[LDA on r2SCAN+rVV10 geometries] T-phase (P42/nmc) HfO2 (101) film with 6 layers of metal ions and vacuum on both sides, indexed on a 3.6 × 3.6 × 5.2 Å cell, with 2 H2O taken up on each face, doped with 2 N for O and 1 O vacancy per 45 Å² cell, dopants in the second cation layer at the face with the lower vacuum level before doping (remark: the same calculation in r2SCAN+rVV10 missed its lab check; includes the doped film's leaving its phase): segregation energy from the film's middle (negative if favorable) = 0.024 eV per N
[PBEsol on HSE06 geometries] hexagonal La2O3 (P-3m1), Hf on La's site next to a vacancy of O, charge 0, spin 1/2, on the O site with 4 La at a mean 2.39 Å, about Cs symmetry, nucleus: La with 6 O at 2.37 to 2.79 Å, with the most spin, mean of 2 alike (remark: this charge is never the stable one): net spin on the atom (in its Voronoi cell) = 0.115 electrons
[TASK] P vacancy decorated with F near the interface of a pseudomorphic In0.5Ga0.5As layer on InP(001), in the InP, 2.3 Å away from interface 1 (remark: one site in one model; one charge is only metastable; includes a wider rearrangement of the stack; the same calculation in HSE06 missed its lab check): transition level above valence band of In0.5Ga0.5As (+1/0) = -0.10 eV
[BEEF-vdW on rescaled rev-vdW-DF2 geometries] interstitial H in the subsurface of ferromagnetic Ni(111), H coverage of 2.1 atoms/nm², most favorable site 2.15 to 4.3 Å beneath the surface: absorption energy (H taken from gaseous ½ H2, negative if exothermic) = 0.35 eV
[r²SCAN] In-Zn-O in the amorphous phase (In:Zn at. ratio 1:3), In atom (with a share of the trapped electrons; neighbours O at 2.16, 2.19 and 2.40 Å; H at 2.00 Å; nearest metal In at 2.84 Å; 1.63 Å from the defect) at an O vacancy holding one H (charge -1; as H on metal; the missing O was bonded to 3 In and 1 Zn; nearest metals In at 1.6 Å, In at 2.0 Å, Zn at 2.3 Å, In at 2.7 Å and In at 3.6 Å) (remark: such values missed their lab check, which had only other elements; a learned potential made the glass; it may ionize in a larger cell; metals trap two of the electrons, and in HSE06 such forms are almost never as stable as charge +1): quadrupole coupling C_Q of ¹¹⁵In = -274 MHz, field-gradient asymmetry η = 0.89
[r2SCAN+rVV10] bare GaAs(110), etch step *GaF + F2(g) → *GaF-F + F (on 1 As), where F is shared with Ga (F2 splitting its F-F bond; once the site has reacted with 1 F2), 1.35 nm² cell (remark: not checked against measurements): adsorption energy before reaction (negative if bound) = -0.16 eV, reaction energy (from the separated reactants to the product) = -5.45 eV
[PBEsol] Th diffusion along the Σ11 (113)[1-10] symmetric tilt grain boundary in fcc Ir (remark: the same calculation in r2SCAN missed its lab check): energy of the substitutional Th above the most stable state of Th there = 1.43 eV, energy of the pair of substitutional Th and a vacancy on Ir sites above the most stable state of Th there = 0.00 eV
[PBEsol on HSE06 geometries] hafnon (hafnium(IV) silicate), nitrogen-boron pair (N(O)–B(Si)), charge +3, spin 1/2, about C1 symmetry, nucleus: O with 1 B at 1.41 Å and 2 Hf at 2.13 to 2.34 Å, 2.58 Å from the atom with the most spin: isotropic ¹⁷O hyperfine coupling a = 0.01 MHz, axial ¹⁷O hyperfine coupling b (A∥ = a + 2b) = -2.16 MHz, quadrupole coupling eQVzz/h of ¹⁷O = -4.06 MHz, net spin on the atom (in its Voronoi cell) = 0.015 electrons